ωB97M-V/SMD//B3LYP-D4 predicts that splitting of Si(CH₃)₂(OH)–OSi(OH)₃ (a cluster mimicking low-k organosilica) at the Si–O bond by H₂PO₄⁻ under aqueous conditions (3 extra explicit H2O, [etchant] = 1 M, associative pathway) (remark: this method missed its lab check; the change with temperature is unreliable; a lower path may exist) has a Gibbs free energy of activation ΔG‡ at 80 °C for the greatest climb from the reactants or any previously reached minimum of 104.9 kJ/mol, a log10 of the pseudo-first-order Eyring rate constant per bond in s⁻¹ at 80 °C and 1 mol/L etchant of -2.7, a Gibbs free energy of activation ΔG‡ at 160 °C for the greatest climb from the reactants or any previously reached minimum of 122.1 kJ/mol and a log10 of the pseudo-first-order Eyring rate constant per bond in s⁻¹ at 160 °C and 1 mol/L etchant of -1.8.